- CdZrNi2 [P4/mmm]: DFT (PBEsol) volume per atom 15.3 Å³ per atom
- tetragonal Zr4PtGa [I422]: PET-OMat-S (machine-learned potential) volume per atom 20.5 Å³ per atom